I-covered Cu(100) surface at θ = 0.25 ML; r2SCAN+rVV10 (remark: the added element's arrangement is assumed); work function Φ 4.5 eV
MoSi2 (moly disilicide), (3 1 0) surface plane, C11b structure, unreconstructed, vicinal to (110); r2SCAN+rVV10 on rescaled PBEsol geometries (remark: not checked against measurements); work function Φ 4.7 eV